r2SCAN+rVV10 gives the TaCl₅ adsorption complex on OH-covered amorphous SiO₂, with 4.1 OH groups/nm² (coverage 0.69 per nm², intact) (remark: one small patch, and a learned potential made the glass; the surface is metastable, as it has a lower form) a shortest Ta-O bond length between adsorbate and surface of 2.24 Å, an O-H(surf)···Cl hydrogen bond length (shortest, H···Cl) of 2.36 Å and a largest change in Ta-Cl bond length on adsorption of 0.096 Å.